Computed values

formula & system & method & remark & initial-state ΔBE(O 1s) vs. the O mean in the defect-free film [eV] & O 1s binding energy shift without final-state effects, relative to the same atom in the absence of the defect [eV] \\
\hline
amorphous InGaZnO4 of low density (4.75 g/cm³) & O atom (bonded to 1 In and 2 Ga; 3.30 Å from the defect) at an O vacancy (charge +2; the missing O was bonded to 3 In and 1 Ga; nearest metals In at 2.0 Å, Ga at 2.2 Å, In at 2.4 Å, In at 2.8 Å and Zn at 3.5 Å) & DFT (r2SCAN) & not checked against measurements; a learned potential made the glass; without the cell's charged background, about 0.2 eV higher per unit of positive charge; with the core hole its sign may differ & -0.09 & 0.04 \\
a-In–Ga–Zn–O with cation ratio In:Ga:Zn = 2:1:1 & O atom (bonded to 2 In and 1 Zn; 3.77 Å from the defect) at interstitial H (charge +1; as a hydroxyl; nearest metals Zn at 2.3 Å, In at 2.6 Å, In at 2.7 Å, In at 2.9 Å and In at 2.9 Å) & DFT (r2SCAN) & not checked against measurements; a learned potential made the glass; without the cell's charged background, about 0.2 eV higher per unit of positive charge; with the core hole its sign may differ & 0.18 & -0.13 \\
amorphous In-Zn oxide (In:Zn = 1:1) & O atom (bonded to 3 In and 1 Zn; 2.53 Å from the defect) at interstitial H (charge -1; as H on metal; nearest metals In at 1.8 Å, Zn at 1.9 Å, In at 2.5 Å, In at 2.8 Å and Zn at 2.8 Å) & DFT (r2SCAN) & not checked against measurements; a learned potential made the glass; usually not the lowest form at this charge; without the cell's charged background, about 0.2 eV higher per unit of positive charge; with the core hole its sign may differ & 0.46 & -0.03 \\
a-In–Ga–Zn–O with cation ratio In:Ga:Zn = 1:3:2 & O atom (of a hydroxyl; neighbours Zn at 2.08 Å (which has 5 O), In at 2.27 Å (6 O), In at 2.32 Å (6 O); H at 0.971 Å; 0.97 Å from the defect) at interstitial H (charge +1; as a hydroxyl; nearest metals Zn at 2.4 Å, In at 2.5 Å, In at 2.8 Å, Ga at 2.9 Å and Zn at 2.9 Å) & DFT (r2SCAN) & not checked against measurements; a learned potential made the glass; without the cell's charged background, about 0.2 eV higher per unit of positive charge; with the core hole its sign may differ & 1.02 & 1.68 \\